Compound; Space group; Functional; Remark; Energy of mixing ΔE_mix (reference states: PdNb2Se6 and PdNb2Te6, both in space group C2/m) [meV/atom]
PdNb2Te4Se2; No. 8; rev-vdW-DF2; doubtful: it includes the strain energy of another functional's geometry; 1.707